Computed values

We ran r²SCAN on CaMgRuH6 in F-43m and found that its energy of formation is -0.54 eV per atom.
We ran r²SCAN on BaIrZn2 in Cmcm (remark: metallic, and in good metals electrons carry most of the heat) and found that its bulk over shear modulus is 2.66, its longitudinal sound speed is 3.13 km/s, its transverse sound speed is 1.57 km/s, its mean sound speed is 1.76 km/s, its Debye temperature is 184 K and its minimum lattice thermal conductivity is 0.43 W/(m K).
When Rb3KTe2 in P-4m2 is calculated with r2SCAN+rVV10, the hole mass (in the ab plane) is 14 m_e and the hole mass (along c) is 7.0 m_e.
When LaCuGa in C2/m is calculated with r²SCAN, the colour CIELAB (L*) is 79, the colour CIELAB (a*) is -1, the colour CIELAB (b*) is 0.00 and the colour CIELAB (C*) is 1.